DFT results

formula, space group, case, theory, remark, result
HfNbTiN3, No. 149, -, PBEsol, -, calculated band gap 0.00 eV
Y3Lu3WO12, No. 146, -, r2SCAN, doubtful, hole mass (harmonic mean over directions) 2.309 m_e
Sr2ZrPbO6, No. 146, -, PBEsol, -, mean electronic relative permittivity 5.045; long-wavelength refractive index (mean over directions) 2.246; birefringence (extraordinary less ordinary index) -0.038
SrMgZn2, No. 166, in the SrMgCu2 lattice, PBEsol, without LO-TO splitting, highest zone-center phonon 319 cm-1
Sr2CaIn3Bi6, No. 12, -, PBEsol, -, formation energy -0.47 eV/atom
VMoSi3Ge, No. 8, +4.5% (100) biaxial strain, vdW-DF2, -, "density of states within about 0.2 eV of the Fermi level 0.446 states/eV per atom; energy relative to the unstrained cell 48.92 meV/atom; mean in-plane stress, positive in tension 10.87 GPa"
CdBe7S5Se3, No. 156, +1.5% (0001) biaxial strain, DD-r²SCANH, -, calculated band gap 3.61 eV
MgZn3O4, No. 215, at p = 4 GPa, PET-MAD-S 1.6+D3(BJ) (machine-learned potential), -, volume 11.4 Å³/atom
Ba2Ir2CoRhB4, No. 21, -, HSE06, without LO-TO splitting, highest zone-center phonon 761 cm-1
HgAs4Sb4S, R3m, -, WC, -, density of states within about 0.2 eV of the Fermi level 0.226 states/eV per atom
RuB, P-6m2, +2% biaxial strain in the (10-10) plane, AM05, -, "density of states within about 0.2 eV of the Fermi level 0.273 states/eV per atom; mean Fermi velocity 6.618 10⁵ m/s; energy relative to the unstrained cell 16.74 meV/atom; mean in-plane stress, positive in tension 13.42 GPa"
MnZn2CoSe4, P-42m, -, r2SCAN, "doubtful: the cells may be in different spin or electronic states, so their differences needn't come from the stated change", magnetic moment 1.00 μB/atom
GaAl3NAs3, No. 160, -, PBEsol, -, density of states within about 0.2 eV of the Fermi level 0.077 states/eV per atom
SrAl2Te4, No. 97, "under biaxial strain of -2.25% in the (001) plane, other dimensions fixed", r2SCAN, without LO-TO splitting, highest zone-center phonon 355 cm-1
trigonal K2SiH6, -, -, HSE06, -, calculated band gap 2.78 eV
MgZr3, No. 63, -, HSE06, -, calculated band gap 0.00 eV